Q: What does HSE06 on r2SCAN geometries give for an O atom (bonded to 3 In; 2.70 Å from the defect) at an O vacancy (charge +2; the missing O was bonded to 3 In; nearest metals In at 2.4 Å, In at 2.5 Å, Zn at 2.8 Å, In at 3.2 Å and In at 3.4 Å) in amorphous In-Zn mixed oxide with a molar In-to-Zn ratio of 2:1 (remark: such values missed their lab check; a learned potential made the glass)?
A: The ¹⁷O NMR quadrupolar coupling parameter C_Q is 5.80 MHz.

Task: estimate the LAK on r2SCAN geometries result for an O atom (bonded to 1 In and 3 Ga; 2.82 Å from the defect) at an O vacancy holding two H (charge +2; as one H on metal and a hydroxyl; the missing O was bonded to 2 In and 1 Ga; nearest metals Ga at 1.9 Å, In at 2.7 Å, Ga at 3.0 Å, Ga at 3.2 Å and In at 3.4 Å) in amorphous In-Ga mixed oxide with a molar In-to-Ga ratio of 1:2 (remark: such values missed their lab check; a learned potential made the glass).
Answer: ¹⁷O NMR quadrupolar coupling parameter C_Q -1.97 MHz

Q: What does LAK on r2SCAN geometries give for an O atom (bonded to 2 Ga and 1 Zn; 2.84 Å from the defect) at an O vacancy (charge 0; the missing O was bonded to 2 Ga and 1 Zn; nearest metals Ga at 1.5 Å, Ga at 1.7 Å, Zn at 2.5 Å, Ga at 3.5 Å and Ga at 3.8 Å) in amorphous Ga-Zn oxide (Ga:Zn = 1:1) (remark: such values missed their lab check; a learned potential made the glass)?
A: The ¹⁷O NMR quadrupolar coupling parameter C_Q is 4.77 MHz.

Task: estimate the HSE06 on r2SCAN geometries result for an O atom (bonded to 3 Zn; 3.95 Å from the defect) at an O vacancy (charge +2; the missing O was bonded to 1 Ga and 2 Zn; nearest metals Zn at 2.4 Å, Ga at 2.4 Å, Zn at 3.0 Å, Zn at 3.2 Å and Zn at 3.5 Å) in amorphous Ga-Zn mixed oxide with a molar Ga-to-Zn ratio of 1:2 (remark: such values missed their lab check; a learned potential made the glass).
Answer: ¹⁷O NMR quadrupolar coupling parameter C_Q 4.62 MHz

Task: estimate the LAK on r2SCAN geometries result for an O atom (bonded to 4 Zn; 3.88 Å from the defect) at interstitial H (charge +1; as a hydroxyl; nearest metals Zn at 2.5 Å, Ga at 2.5 Å, Zn at 2.5 Å, Zn at 2.6 Å and Zn at 2.7 Å) in amorphous Ga-Zn mixed oxide with a molar Ga-to-Zn ratio of 1:5 (remark: such values missed their lab check; a learned potential made the glass).
Answer: ¹⁷O NMR quadrupolar coupling parameter C_Q -1.51 MHz

Task: estimate the HSE06 on r2SCAN geometries result for an O atom (bonded to 4 Zn; 2.91 Å from the defect) at interstitial H (charge +1; as a hydroxyl; nearest metals Zn at 2.5 Å, Zn at 2.6 Å, Zn at 2.6 Å, Zn at 2.7 Å and Zn at 2.9 Å) in amorphous In-Zn oxide (In:Zn = 1:2) (remark: such values missed their lab check; a learned potential made the glass).
Answer: ¹⁷O NMR quadrupolar coupling parameter C_Q -3.76 MHz

Task: estimate the LAK on r2SCAN geometries result for an O atom (bonded to 3 Ga; 3.29 Å from the defect) at an O vacancy holding two H (charge +2; as one H on metal and a hydroxyl; the missing O was bonded to 3 Ga; nearest metals Ga at 1.7 Å, Ga at 2.1 Å, Ga at 2.9 Å, Ga at 3.3 Å and Ga at 3.4 Å) in amorphous Ga2O3 (remark: such values missed their lab check; a learned potential made the glass).
Answer: ¹⁷O NMR quadrupolar coupling parameter C_Q 2.95 MHz

Q: What does r2SCAN give for an O atom (bonded to 2 In and 1 Ga; 2.99 Å from the defect) at an O vacancy holding one H (charge +1; as H on metal; the missing O was bonded to 3 In; nearest metals In at 2.0 Å, In at 2.1 Å, In at 2.3 Å, Zn at 2.8 Å and Ga at 3.3 Å) in a-In–Ga–Zn–O with cation ratio In:Ga:Zn = 3:1:1 (remark: such values missed their lab check; a learned potential made the glass; includes a lasting rearrangement of the glass)?
A: The ¹⁷O NMR quadrupolar coupling parameter C_Q is 4.68 MHz and the EFG asymmetry parameter η is 0.68.